{"formula": "YZr2Cu4Si4", "sg": "Immm", "xc": "r2SCAN", "principal component of the electric field gradient at the copper site [×10²¹ V/m²]": -1.51, "electric field gradient asymmetry η at the copper nucleus": 0.75, "Cu NQCC (absolute value) [MHz]": 8.03, "position of the highest-frequency peak in the copper NQR spectrum [MHz]": 4.38}